{"formula": "D022 TaAl3", "sg": "I4/mmm", "xc": "r2SCAN meta-GGA", "density [g/cm³]": 6.95, "energy above competing phases [meV/atom]": -119, "cohesive energy [eV/atom]": 5.05, "states at Fermi level [per eV per atom]": 0.16, "expt.": "density 7.02 g/cm³ (given as specific gravity), cohesive energy 4.79 eV per atom (DO22, derived from heat of formation)"}
{"formula": "Mg(10-10)/Gd2BiO2(103)", "xc": "r²SCAN+rVV10", "work of separation [J/m²]": 1.10, "shortest distance across [Å]": 1.98, "contact potential [eV]": 0.132}
{"formula": "Ga0.0625In0.9375As/Al0.125In0.875P heterostructure, strained to AlAs0.375Sb0.625 (001)", "xc": "HSE06 + spin-orbit coupling", "electron barrier from the first layer into the second [eV]": 0.627, "hole barrier from the first layer into the second [eV]": 0.424, "theoretical first layer's gap [eV]": 0.334, "theoretical second layer's gap [eV]": 1.38}
{"formula": "Te(10-10) with a PbTe(100) overlayer", "xc": "r²SCAN+rVV10 with HSE06 band edges", "valence offset (film less substrate) [eV]": 0.0411, "conduction offset (film less substrate) [eV]": 0.0146}
{"formula": "Ni2Si/CdS(10-10)", "xc": "r²SCAN with HSE06 band edges", "remark": "this method failed a lab check: a barrier's change between two contacts on one III–V crystal; this method failed a lab check: a barrier's change between two nitrides or other such compounds on Si or Ge", "electron barrier [eV]": 0.361, "hole barrier [eV]": 1.80}
{"formula": "ScNbGaC", "sg": "P-6m2", "xc": "r2SCAN meta-GGA", "remark": "the crystal is unstable", "energy given off on taking up solid Mg [eV per Mg atom]": 0.92}
{"formula": "AlP(110)/Y6WO12(11-20), fit 4", "xc": "r²SCAN+rVV10", "work of separation [J/m²]": 0.977, "shortest distance across [Å]": 1.76, "interface dipole [eV]": 2.09}
{"formula": "LaYScAlO6", "sg": "P21, no. 4", "xc": "r2SCAN meta-GGA", "volume [Å³ per atom]": 11.7}
{"formula": "BaY on a-HfO2", "xc": "r2SCAN meta-GGA", "remark": "a learned potential made the glass; this method failed a lab check: effective work function on HfO₂", "effective work function [eV]": 3.28}
{"formula": "Er3Si5/AlSb(001)", "xc": "r²SCAN with HSE06 band edges", "remark": "this method failed a lab check: a barrier's change between two contacts on one III–V crystal; this method failed a lab check: a barrier's change between two nitrides or other such compounds on Si or Ge; 4f levels left out", "electron barrier [eV]": 0.709, "hole barrier [eV]": 0.863}
{"formula": "RuSi(110)/Nd2O2Se(01-11)", "xc": "r²SCAN+rVV10", "work of separation [J/m²]": 1.30, "shortest distance across [Å]": 1.69, "interface dipole [eV]": 1.95}
{"formula": "amorphous SiO2/HfO2 with a mixed-oxide dipole layer (75% Na, 25% La)", "xc": "r2SCAN meta-GGA", "remark": "a learned potential made the glass", "threshold shift [V]": -1.35, "added thickness [Å]": 1.87, "energy per cation from its crystalline oxide [eV]": -1.08}
{"formula": "CuInSe2(110) with a ZnSe(110) overlayer", "xc": "r²SCAN+rVV10 with HSE06 band edges", "valence offset (film less substrate) [eV]": -0.634, "conduction offset (film less substrate) [eV]": 0.966, "expt.": "the interface of ZnSe with CuInSe2: conduction band offset 0.84 eV (ZnSe's edge is the higher, from XPS valence offset and band gaps); the interface of ZnSe with CuInSe2 (chalcopyrite): valence band offset 0.5 eV (in size, XPS)"}
{"formula": "Pbca HfO2(010) on P63mc AlN(11-20)", "xc": "r²SCAN+rVV10", "work of separation [J/m²]": 4.76, "shortest distance across [Å]": 1.77, "interface dipole [eV]": 0.726}
{"formula": "Tb/CdZnTe2(110)", "xc": "r2SCAN meta-GGA", "interface energy [J/m²]": -1.74}
{"formula": "Ga0.5In0.5As/AlAs heterostructure, strained to In0.25Al0.75As (001)", "xc": "HSE06 + spin-orbit coupling", "electron barrier from the first layer into the second [eV]": 0.521, "hole barrier from the first layer into the second [eV]": 0.576, "theoretical first layer's gap [eV]": 0.727, "theoretical second layer's gap [eV]": 1.82}
{"formula": "Pt(110)/CsGeI3(11-20)", "xc": "r²SCAN+rVV10", "shortest distance across [Å]": 2.34, "interface dipole [eV]": -0.0460}
{"formula": "Co2MnSi(110) contact on LiBr(100)", "xc": "r²SCAN+rVV10 with HSE06 band edges", "remark": "this method failed a lab check: a barrier's change between two metals on one substrate", "electron barrier [eV]": 2.99, "hole barrier [eV]": 3.14}
{"formula": "Cmcm Pd3Te2(010) on F-43m ZnS(110)", "xc": "r²SCAN+rVV10", "remark": "this method failed a lab check: work of separation", "work of separation [J/m²]": 0.691}
{"formula": "SrSe(100)/RbN3(001)", "xc": "r²SCAN+rVV10", "work of separation [J/m²]": 0.506, "shortest distance across [Å]": 2.73, "interface dipole [eV]": 0.313}
{"formula": "Fm-3m HfO2(110) on F-43m ZnSe(110)", "xc": "r²SCAN+rVV10 with HSE06 band edges", "valence offset (film less substrate) [eV]": -2.10, "conduction offset (film less substrate) [eV]": 0.995}
{"formula": "P63/mmc Ho(0001) on Fm-3m MgO(100)", "xc": "r²SCAN+rVV10", "remark": "this method failed a lab check: work of separation", "work of separation [J/m²]": 1.01}
{"formula": "CaO2(001)/MgSb2O6(100)", "xc": "r²SCAN+rVV10", "work of separation [J/m²]": 0.411, "shortest distance across [Å]": 2.48, "interface dipole [eV]": -0.452}
{"formula": "CaMoO4(001)/ZnGeN2(010)", "xc": "r²SCAN+rVV10", "work of separation [J/m²]": 1.70, "shortest distance across [Å]": 1.81, "interface dipole [eV]": -0.142}
{"formula": "Te2SO7(010) with a CsF(110) overlayer", "xc": "r²SCAN+rVV10 with HSE06 band edges", "valence offset (film less substrate) [eV]": 2.27, "conduction offset (film less substrate) [eV]": 4.79}
{"formula": "Fm-3m KBr(110) on Im-3 IrP3(110)", "xc": "r²SCAN+rVV10", "work of separation [J/m²]": 0.729, "shortest distance across [Å]": 2.54, "interface dipole [eV]": -1.62}
{"formula": "Mg2TiIr2", "sg": "P-3m1", "xc": "r2SCAN meta-GGA", "density [g/cm³]": 9.05, "cohesive energy [eV/atom]": 4.95, "states at Fermi level [per eV per atom]": 0.45}
{"formula": "SrHfO3(010)/InGaO3(11-20)", "xc": "r²SCAN+rVV10", "work of separation [J/m²]": 2.21, "shortest distance across [Å]": 1.99, "interface dipole [eV]": -2.68}
{"formula": "Pm-3m Fe4N(100) on I-42d ZnSiAs2(100), fit 2", "xc": "r²SCAN+rVV10 with HSE06 band edges", "remark": "this method failed a lab check: a barrier's change between two metals on one substrate", "electron barrier [eV]": 1.36, "hole barrier [eV]": 0.333}
{"formula": "CrO2(110)/Pr(0001)", "xc": "r²SCAN+rVV10", "work of separation [J/m²]": 5.08, "shortest distance across [Å]": 2.21, "contact potential [eV]": 2.93}
{"formula": "MoO3(100) with a SnSe2(0001) overlayer", "xc": "r²SCAN+rVV10 with HSE06 band edges", "valence offset (film less substrate) [eV]": 2.55, "conduction offset (film less substrate) [eV]": 0.618}
{"formula": "KBr(110) (rock salt type) with a Ta(110) overlayer", "xc": "r²SCAN+rVV10", "remark": "this method failed a lab check: a work of adhesion's change between two substrates", "work of separation [J/m²]": 0.560, "work of adhesion (at most twice the metal's surface energy) [J/m²]": 0.561, "contact angle [degrees]": 143}